Calculated properties

According to GAM, Tl3NbO4 (Imm2) has a computed E_g^dir of 2.918 eV. According to AM05, Na2SeO4 (I-42m) has a computed E_g^dir of 4.261 eV. At the GW (G0W0 from r2SCAN) level, AlGa2P2Sb (I-4m2, no. 119) shows a computed E_g^dir of 1.428 eV. According to HISS, Ga7PAs6 (I-4m2) has a computed E_g^dir of 2.032 eV and a reciprocal of the direction-averaged inverse hole effective mass of 0.169 m₀. According to r2SCAN, HfTi2ZrO8 (Cmmm, no. 65) (with the lattice vectors of ZrTi2GeO8) has a computed E_g^dir of 2.870 eV. At the r2SCAN0 level, PtSnHf2S8 (P3m1, no. 156) shows a computed E_g^dir of 3.127 eV. At the r2SCANh level, ZnBe3RbPAs2 (Pmm2, no. 25) shows a computed E_g^dir of 1.222 eV. At the HSE06 level, LiBSnO4 (I-4) shows a computed E_g^dir of 5.035 eV. At the RS-DDH level, Ag6SrF8 (R-3, no. 148) (+1.5% uniaxial strain parallel to [1-100]) shows a computed E_g^dir of 3.464 eV. At the HSE06 level, CaGeF6 (Fm-3m, no. 225) shows a computed E_g^dir of 8.761 eV. At the HISS+SOC level, Ta2S5 (C2/m) shows a computed E_g^dir of 0.918 eV. According to HSE06, SrCsCO3F (P-6m2, no. 187) (+1.5% biaxial strain in (11-20), no Poisson relaxation) has a computed E_g^dir of 5.951 eV. At the DD-RSH-CAM level, Zn4SeS2Te (Cm, no. 8) (+3.6% axial strain along [100] at fixed cross-section) shows a computed E_g^dir of 1.869 eV. At the sX-LDA level, GaBP2 (P3m1) (+0.8% biaxial strain in the (10-10) plane) shows a computed E_g^dir of 1.352 eV. According to HSE06, Ca2SeTe (P-6m2, no. 187) has a computed E_g^dir of 3.248 eV. At the DSH+SOC level, AuAsO4 (C2/c, no. 15) shows a computed E_g^dir of 5.513 eV. At the r2SCAN level, CaBa2Se3 (P-3m1, no. 164) (with the lattice vectors of Ba2CaS3) shows a computed E_g^dir of 2.472 eV. According to OFR2, HfPb6O8 (Fm-3m, no. 225) has a computed E_g^dir of 0.207 eV. According to SCAN, GaAl3As4 (P3m1) has a computed E_g^dir of 1.468 eV. As measured, Ga0.25Al0.75As (alloy, F-43m) has a smallest direct gap of 2.42 eV (300 K, Schottky barrier photoresponse). At the evGW0@r2SCAN level, AlGa2In2As5 (Imm2, no. 44) shows a computed E_g^dir of 1.307 eV. At the HSE06 level, Hf2PbSrO6 (Imm2, no. 44) shows a computed E_g^dir of 4.833 eV. At the HISS level, ZnCa4O5 (I4, no. 79) (+1.8% [001]/[110] shear strain) shows a computed E_g^dir of 5.965 eV, a strain energy of 1.040 meV/atom and a stress in shear of 1.432 GPa. At the r2SCAN level, Be2Si2PSb3 (C2) shows a computed E_g^dir of 0.972 eV. At the HSE06 level, Cd3Al2Te6 (R3) (on the lattice of Zn3Al2Te6) shows a computed E_g^dir of 2.269 eV.